ruthenium interstitial in amorphous Al3O3N, +2 charge state, Fermi level at the middle of the gap, averaged over supercells using the most stable site in each by r2SCAN+rVV10 on r2SCAN geometries (remark: not checked against measurements; a learned potential made the glass) -> solution energy (against bulk Ru) 3.84 eV, solution energy (against a free Ru atom) -2.83 eV
Al3Sc [Pm-3m], Mg-on-Al substitution by RPBE on r2SCAN geometries (remark: not checked against measurements) -> solution energy (against bulk Mg and bulk Al) 0.45 eV
nickel interstitial in amorphous SiO2, -1 charge state, Fermi level at the middle of the gap, averaged over supercells using the most stable site in each by DD-PBE0 on r2SCAN geometries (remark: not checked against measurements; a learned potential made the glass) -> solution energy (against a free Ni atom) 2.13 eV
Si2Ti [Fddd], Au-on-Si substitution, chemical potentials bounded by the elemental phases or spontaneous vacancy formation, competing compounds not considered by r2SCAN meta-GGA (remark: not checked against measurements) -> solution energy (Ti-rich, Au from bulk Au) 0.96 eV, solution energy (Si-rich, Au from bulk Au) 1.75 eV
amorphous organosilicate dielectric (SiCOH) containing one -CH3 group per silicon atom (simulated as Si22C22O33H66), one He atom, energetically preferred site in one glass model, centered 2.59 Å from the nearest atom of the unperturbed network, closest approach He–H at 2.62 Å by rev-vdW-DF2 on r2SCAN+rVV10 geometries (remark: not checked against measurements; the glass is a bond-switching model) -> solution energy (from the free gas, negative if bound) -0.05 eV
organosilicate glass (SiCOH) with one methyl group to three Si (modelled as Si30C10O55H30), one NH3 molecule, at one cell's lowest site, centred 2.22 Å from the nearest atom of the undisturbed glass, closest contact N to Si 2.01 Å by PBE0-D3(BJ) on r2SCAN+rVV10 geometries (remark: not checked against measurements; the glass is a bond-switching model) -> solution energy (from the free gas, negative if bound) -0.36 eV
an extra Li atom in amorphous SiO2 of low density, charge +1, Fermi level at mid-gap, mean over cells' lowest sites by r2SCAN+rVV10 on r2SCAN geometries (remark: not checked against measurements; the glass is a bond-switching model) -> solution energy (against bulk Li) -1.75 eV, solution energy (against a free Li atom) -3.37 eV
amorphous Si40O40N18C10H14 cell representing SiOCN with 11 at.% H, one He atom, energetically preferred site in one glass model, centered 3.01 Å from the nearest atom of the unperturbed network, closest approach He–H at 3.01 Å by r2SCAN on r2SCAN+rVV10 geometries (remark: not checked against measurements; the glass is a bond-switching model) -> solution energy (from the free gas, negative if bound) -0.01 eV
NTa2 [P-31m], Mn-on-Ta substitution by RPBE on r2SCAN geometries (remark: not checked against measurements) -> solution energy (against bulk Mn and bulk Ta) 1.36 eV
Nb2O5 in the amorphous state, one H2 molecule, energetically preferred site in one glass model, centered 2.59 Å from the nearest atom of the unperturbed network, closest approach H–O at 2.38 Å by PBE0-D3(BJ) on r2SCAN+rVV10 geometries (remark: not checked against measurements; a learned potential made the glass) -> solution energy (from the free gas, negative if bound) -0.08 eV
AlRh [Pm-3m], V_Rh–C complex, C coordination: 4 Al + 1 Rh, vacancy E_f included, C ref.: CH4 with H2 evolved, Rh ref.: pure element by RPBE on rescaled r2SCAN geometries (remark: not checked against measurements) -> solution energy (without zero-point energy) 6.11 eV, solution energy (with zero-point energy from r2SCAN) 5.56 eV
a-SiO_x with x = 1.75 (simulation cell: Si40O70), one H2O molecule, energetically preferred site in one glass model, centered 2.71 Å from the nearest atom of the unperturbed network, closest approach H–O at 1.90 Å by rev-vdW-DF2 on r2SCAN+rVV10 geometries (remark: not checked against measurements; the glass is a bond-switching model) -> solution energy (from the free gas, negative if bound) -0.51 eV